Computed values

[r²SCAN] Ba3Nb4O13 in I4/mmm: cell volume per atom = 14.1 A^3/atom
[r²SCAN+rVV10] Co(IO3)3 in R-3: cell volume per atom = 15.4 A^3/atom
[r²SCAN+D4] WSe2 in P63/mmc: cell volume per atom = 21.8 A^3/atom
[r²SCAN+rVV10] MnBaS2 in Cmcm: cell volume per atom = 24.9 A^3/atom
[r²SCAN] Co10Mn4TaGe5 in I4/m: cell volume per atom = 11.9 A^3/atom
[r²SCAN+rVV10] NH4MnCl3 in P-43m: cell volume per atom = 13.8 A^3/atom
[r²SCAN] TaK3Se6 in P1, spin polarization neglected: cell volume per atom = 32.6 A^3/atom
[r²SCAN] Na2GeO2Te in Cc: cell volume per atom = 21.1 A^3/atom
[GGA-PBEsol] VMnBiO5 in P-1: cell volume per atom = 13.7 A^3/atom
[r²SCAN+U] Ni3Ba4O9 in P312: cell volume per atom = 14.5 A^3/atom
[GGA-PBE] YAgS2 in R-3m: cell volume per atom = 27.3 A^3/atom
[r²SCAN] Ga7Au5Na3 in C2, spin polarization neglected: cell volume per atom = 20.0 A^3/atom
[r²SCAN] EuMg2F6 in Fm-3m: cell volume per atom = 13.2 A^3/atom
[r²SCAN] CuLaAs2 in P4/nmm: cell volume per atom = 20.9 A^3/atom
[r²SCAN+rVV10] ZnMnSrAs2 in P-3m1: cell volume per atom = 22.5 A^3/atom
[GGA-PBE] MgCN2 in P42/mmc: cell volume per atom = 21.0 A^3/atom
[r²SCAN+rVV10] CsIrF4 in P4/mbm: cell volume per atom = 16.4 A^3/atom
[GGA-PBE] ZnSc2Si2 in P4/mbm: cell volume per atom = 17.4 A^3/atom
[GGA-PBE] BiRhLa in Pnma: cell volume per atom = 25.0 A^3/atom
[r²SCAN+rVV10] TiTeI in P21/m: cell volume per atom = 30.0 A^3/atom
[r²SCAN] Cs4CoO2I in C2/c: cell volume per atom = 33.3 A^3/atom
[r²SCAN] SmRuAsO in P4/nmm: cell volume per atom = 17.0 A^3/atom
[r²SCAN] Fe2CaSrO5 in Pmc21: cell volume per atom = 12.9 A^3/atom
[GGA-PBE] KSbS2 in C2/c: cell volume per atom = 31.2 A^3/atom